Calculated properties

SrNiSi2 (R-3m), antimony atom occupying a silicon lattice site, 1 in 16 | PBEsol | density of states within about 0.4 eV of the Fermi level 0.341 states/eV per atom
Ti3V2CN4 (I4mm) | HSE06 | density of states within about 0.4 eV of the Fermi level 0.365 states/eV per atom
NiSn3(0001) slab (P63/m), 7.9 Å film | optPBE-vdW (remark: doubtful: it includes the strain energy of another functional's geometry) | surface energy 0.60 J/m2
Ca2PbBr6 (C2/m), isolated sheet, 2 layers | HSE06+D3 | cleavage energy 0.13 J/m2
TaMo3Se7Te (P3m1), neutral selenium antisite on the molybdenum site (site 2 of 3), 36-atom cell, from the pure elements | r2SCAN+rVV10 | formation energy 4.73 eV
TaW2 (C2/m), (001) surface, 12.1 Å film | vdW-DF-cx | work function 3.38 eV
Au8CuSn2 (C2/m) | PBEsol | volume 18.2 Å³/atom
Si3CGe2 (P3m1), tin atom occupying a germanium lattice site (site 1 of 2), 1 in 8 | LDA (remark: doubtful: it includes the strain energy of another functional's geometry) | substitution energy 1.09 eV
TiTa4Mn5(110) slab (P4/mmm), 8.5 Å film | PBEsol | surface energy 3.12 J/m2
alpha-SnSe, isolated sheet, 2 layers | MS2 | electron effective mass 0.18 m_e
Mg5Sn2(010) slab (Ibam), 14.1 Å film | PBEsol | surface energy 0.69 J/m2
MgYPd5P2 (P4/mmm), neutral Pd vacancy (14-fold site), 36-atom cell, from the pure elements | TM (remark: doubtful: it includes the strain energy of another functional's geometry) | formation energy 2.15 eV
B6N3P2As (P3m1), neutral vacant nitrogen site (site 2 of 3), 48-atom cell | v2-sregTM | density of states within about 0.4 eV of the Fermi level 0.082 states/eV per atom
Ti3Ir2NiGa2Si (Amm2) | LDA | energy of mixing from Ti3Ir2NiGa3 and Ti3Ir2NiSi3 in the P-62m structure -23.16 meV/atom
HfScMn4Al8 (P4/mmm) | rVV10 | transverse speed of sound in a polycrystal 3.825 km/s | elastic Debye temperature 510.5 K
Ti2Pd2Sn (R-3m) | r2SCAN+D3(BJ)-ATM | magnetic moment 0.42 μB/atom
RuB (Immm), (010) surface, 7.4 Å film | PBEsol | calculated band gap 0.00 eV
Ti3NTe (Cmcm), bismuth atom occupying a titanium lattice site (site 2 of 2), 1 in 18 | r2SCAN | substitution energy 3.82 eV
Sr3Ga3N5 (P-1) | HSE12 | calculated widest gap near the Fermi level 2.965 eV | calculated gap between filled and empty levels 2.965 eV
VNi3 (P63/mmc), (0001) surface, 8.2 Å film | r2SCAN | density of states within about 0.2 eV of the Fermi level 0.904 states/eV per atom
Co2Al5 (P63/mmc), tin atom occupying an aluminum lattice site (next to 10 Al and 3 Co), 1 in 20 | r2SCAN | substitution energy 1.29 eV
AuAl(110) slab (P4/nmm), 10.0 Å film | PET-OMAD-S (machine-learned potential) | surface energy 0.63 J/m2
β-GaS (P63/mmc), Al substituting for S, 1 in 16 | rVV10 | calculated widest gap near the Fermi level 0.258 eV | calculated gap between filled and empty levels 0.000 eV [observed: undoped GaS (P63/mmc): band gap = 2.5 eV]
Ge5Si11 (P3m1), neutral Ge vacancy (site 2 of 5), 64-atom cell | HSE06 | calculated gap between filled and empty levels 0.091 eV
Sr2Ru3O8 (C2/m) | HISS | magnetic moment 0.46 μB/atom
Cu2Cr3AsS8 (R-3m), neutral vacant chromium site, 28-atom cell | PBEsol+DMFT | largest lasting moment of a d shell in the paramagnet 2.869 μB | largest instantaneous moment of a d shell 3.150 μB
SrAgVTe3(100) slab (P21/m), 7.6 Å film | r2SCAN | work function 4.73 eV
Sb2SSeI2 (Pm), isolated sheet, 3 layers | r2SCAN+D3(BJ) | calculated band gap 1.23 eV
Sc6AlN7 (R-3), carbon atom occupying a nitrogen lattice site (next to 6 Sc), 1 in 14 | WC (remark: doubtful: it includes the strain energy of another functional's geometry) | substitution energy 4.11 eV
Ga4Al3As7 (P1), neutral arsenic self-interstitial, 42-atom cell | rev-vdW-DF2 | calculated widest gap near the Fermi level 0.561 eV | calculated gap between filled and empty levels 0.000 eV
CuCrO2 (Cmcm), neutral vacant oxygen site, 32-atom cell, from the pure elements | HSE06 (remark: doubtful: it includes the strain energy of another functional's geometry) | formation energy 4.91 eV
Te2As2Se (R-3m), isolated sheet, 3 layers | HSE06+D3 | calculated smallest direct gap 1.070 eV